DFT results

Task: estimate the r2SCAN+rVV10 result for beta-SnSe (space group Cmcm).
Answer: average Bader charge of Sn 0.91 e and average Bader charge of Se -0.91 e

Task: estimate the r2SCAN+U result for CuCdCr4O8 (space group I-4m2).
Answer: average Bader charge of Cu 1.16 e, average Bader charge of Cd 1.31 e, average Bader charge of Cr 1.86 e and average Bader charge of O -1.24 e

Q: What does r2SCAN+rVV10 give for C17H13ClO2 (space group P2_1)?
A: The average Bader charge of C is 0.09 e, the average Bader charge of H is 0.07 e, the average Bader charge of O is -1.08 e and the average Bader charge of Cl is -0.27 e.

Task: estimate the DFT (r2SCAN) result for Cr5Ir (space group Cmmm).
Answer: average Bader charge of Cr 0.32 e and average Bader charge of Ir -1.58 e